Calculated properties

Ge1 Ni2 Te5 (space group Pm) by r2SCAN+rVV10 → E<sub>f</sub> -0.1 eV per atom
Lu2MnFeO6 (space group P21/c) by r²SCAN → E<sub>f</sub> -2.9 eV per atom